First-principles data

the gas-phase dissociative electron attachment e⁻ + MgCl(SH) → MgCl + SH⁻ by B2GP-PLYP-D3(BJ)//ωB97X-D3(BJ) (remark: not checked against measurements) -> thermochemical threshold Eth(0 K) 1.28 eV
reaction Al(CH3)3* → Al(CH3)2* + CH3* on Al-terminated θ-CuAl2(001) precovered with 1.6 hfac per nm², 1.83 nm² cell, hfac: hexafluoroacetylacetonate by harmonic transition-state theory on rev-vdW-DF2 (remark: this method missed its lab check on clean surfaces' barriers; the barrier may be far too high, as the path may not begin at the reactant's lowest pose; the surface itself rearranges; the layer rearranges into a higher form than its reference, and a lower one may exist; may be too fast, as any rise to the separated fragments isn't counted) -> log₁₀ of the reaction probability per gas-surface collision at 300 °C, without blocking by the layer -1.6
amorphous HfO2 between TiN(001) electrodes with 5.2 more O per nm², interstitial B (2.4 Å into the amorphous HfO2 from the electrode's outer plane; nearest its centre are B at 0.0 Å, O at 1.4 Å and O at 1.4 Å) in a stack by PBEsol on r2SCAN geometries (remark: atoms' shifts narrowly missed their lab check; one small model of the interface; the stack has a lower, rebuilt form; includes a wider rearrangement of the stack) -> initial-state contribution to the defect-induced Ti 2p binding-energy shift ΔEB of an individual atom 3.0 Å from the defect center (algebraically lower of 2 distinct shifts at that distance) -0.41 eV, initial-state ΔBE(Ti 2p) due to the defect (single atom, higher ΔBE of 2 site types 3.0 Å from defect center) 0.49 eV, defect-induced O 1s BE shift in the initial-state approximation (one atom, 3.0 Å from the defect center) 0.51 eV, defect-induced Hf 4f BE shift in the initial-state approximation (one atom, 3.0 Å from the defect center) 0.01 eV, defect-induced O 1s BE shift in the initial-state approximation (one atom, 3.1 Å from the defect center) 0.15 eV, defect-induced Hf 4f BE shift in the initial-state approximation (one atom, 3.2 Å from the defect center) -0.17 eV
gaseous H2⁺, doublet, cation of: hydrogen by ωB97X-D3(BJ) -> H-H internuclear distance 1.096 angstrom
B1 MgO, vacant Mg lattice site, charge -2, no free-carrier scattering by HSE06 (partly with r2SCAN force constants) + T-matrix and Boltzmann transport (remark: the same calculation in r2SCAN missed its lab check on dopants that give free carriers; the defect's scattering is probably a little low; the change in the bonds probably reaches beyond the atoms calculated; a lower structure may have been missed; this charge state may not be the stable one) -> 300 K lattice thermal conductivity at a defect density of 1E17 cm-3 54.8 W/m·K, kL (300 K, defect conc. 1e18 cm⁻³) 54.7 W/m·K, phonon contribution to the thermal conductivity at 300 K with 1 × 10¹⁹ defects per cm³ 53.0 W/m·K, phononic thermal conductivity at 300 K with 1 × 10²⁰ defects per cubic centimeter 42.8 W/m·K, lattice thermal conductivity (LTC) with 1 × 10^21 defects/cm^3 at T = 300 K 22.5 W/m·K
second reaction intermediate for Si–N bond cleavage by HF in the silicon nitride cluster model Si(NH2)2(OH)-N(SiH3)2 in aqueous solution, 3 further explicit waters, etchant at 1 mol/L, associative path; at this point: adduct by B3LYP-D4/C-PCM -> Si–N distance to the leaving group 1.744 angstrom, length of the new Si-F bond 1.649 angstrom, entering group–reaction centre–leaving group bond angle 114 °
β-Si3N4 (P63/m), interstitial B, charge +1, no free-carrier scattering, 1e20 defects/cm³, 300 K, relaxation-time approximation by HSE06 (partly with r2SCAN force constants) + T-matrix and Boltzmann transport (remark: the same calculation in r2SCAN missed its lab check on dopants that give free carriers; the defect's scattering is probably a little low; this method makes the pure crystal's conductivity far too high) -> frequency below which phonons carry 50% of the heat 3.4 THz, MFP below which phonons contribute 50% of the lattice thermal conductivity 410 nm
CdI2-type HfS2, Nb atom occupying a Hf lattice site by HSE06 hybrid DFT -> shortest Nb–S separation, defect charge +1 2.46 angstrom, off-centre displacement of the Nb atom at charge +1 0.02 angstrom, shortest Nb–S separation, defect charge 0 2.46 angstrom, off-centre displacement of the Nb atom at charge 0 0.01 angstrom, shortest Nb–S separation, defect charge -1 2.53 angstrom, off-centre displacement of the Nb atom at charge -1 0.00 angstrom
amorphous InGaO_x (In/Ga = 1/2), Ga atom (neighbours O at 1.82, 1.87, 1.90 and 1.90 Å; nearest metal Ga at 2.99 Å; 5.39 Å from the defect) at an O vacancy holding one H (charge 0; as H on metal; the missing O was bonded to 1 In and 3 Ga; nearest metals Ga at 2.1 Å, In at 2.1 Å, Ga at 2.3 Å, Ga at 2.4 Å and Ga at 3.3 Å) by r2SCAN meta-GGA (remark: not checked against measurements; a learned potential made the glass; this method's Ga and In couplings were 30 to 70% too small in two measured radicals; the isotropic part lacks core polarization; this form is never the stable one in HSE06) -> isotropic component of the ⁶⁹Ga hyperfine coupling tensor 79.9 MHz, ⁶⁹Ga hyperfine tensor eigenvalue closest to zero 76.5 MHz, principal ⁶⁹Ga hyperfine coupling constant of intermediate magnitude 76.7 MHz, largest-magnitude principal value of the ⁶⁹Ga hyperfine tensor 86.5 MHz
Ni at the Σ11 (113)[1-10] symmetric tilt grain boundary in fcc Rh, substituting for Rh 1.3 Å from the boundary plane, one solute atom per 0.84 nm² by r2SCAN meta-GGA (remark: this method missed its lab check) -> segregation energy relative to a substitutional site in bulk Rh (negative = favorable segregation) -0.08 eV
two-atom system of uncharged Mg and Os in free space, lowest electronic state found, classical scattering by the repulsive part of the potential, by centre-of-mass energy by scalar-relativistic MP2 (remark: not checked against measurements) -> momentum-transfer cross section at 100 eV 3.79 Å²
LiCa2Ge3 (Pnnm, No. 58), r2SCAN structure, axes c < a < b by LAK -> ρ₀λ product along a (constant mean free path approximation) 75.0 ×10⁻¹⁶ Ω m², ρ₀λ product along b (constant mean free path approximation) 731 ×10⁻¹⁶ Ω m², product of bulk resistivity and electron mean free path for current along c, with constant mean free path 18.0 ×10⁻¹⁶ Ω m², resistivity scaling figure of merit ρλ (constant-λ approximation, from orientation-averaged σ) 42.7 ×10⁻¹⁶ Ω m²